Simulation summary

Formula, Symmetry, Case, Method, Remark, Result
monoclinic scandium oxide fluoride, -, -, r2SCAN+D4, -, magnetization M 0.00 μB per atom
W7Tc8, "Fm-3m, cubic", -, r2SCAN+rVV10, -, enthalpy of formation 0.77 eV atom⁻¹
MnCu2Be, P4/mmm, -, r2SCAN, -, highest magnetic moment on any atom 3.84 μB; magnetic polarization J 0.00 T; absolute spin polarisation at the Fermi level 0.0 %; energy by which FM order is favored over the best competing order -125 meV per magnetic atom
Zr3TiAs4, "Pm-3m, cubic", -, r2SCAN+rVV10, -, enthalpy of formation -1.18 eV atom⁻¹
B2 MgAu, Pm-3m, (110) surface, PET-MAD, -, NH3 dissociation TS energy from a machine-learning potential on structures it optimized 0.39 eV; MLIP molecular adsorption energy of NH3 (MLIP-relaxed structures) -0.92 eV; co-adsorption energy of neighbouring NH3 fragments from a machine-learning interatomic potential at its own optimised geometries -0.93 eV
PbCu2O2, C2/c, "(110) surface, another cut", r2SCAN+rVV10, may be polar, surface energy σ 0.91 J/m^2
NaLaTi2O6, P21/m, -, r2SCAN, -, Wulff-averaged surface energy 0.73 J/m^2; Wulff area ratio A_{hkl}/A_total for the dominant form 48 %; flatness of the equilibrium crystal shape 1.89; elongation of the Wulff shape 1.11; particle sphericity from the Wulff construction 0.81; 5 nm particle formation energy -3.203 eV atom⁻¹
Ni4SnGe3, "P-6m2, hexagonal", -, r2SCAN, -, ρ_calc 8.13 g/cm^3; energy above the convex hull of competing phases 50 meV per atom; atomisation energy per atom 4.39 eV atom⁻¹; DOS(EF) 0.47 per eV per atom